DFT results

Crystal, Symmetry, Functional, Remark, Energy relative to the composition-weighted average of BaSrZr2O6 and CaSrZr2O6 in their Amm2 forms [meV/atom]
BaCaSr2Zr4O12, Imm2, rigid-ion Morse (force field), doubtful: the cell and its end members may not have kept one structure, 1.845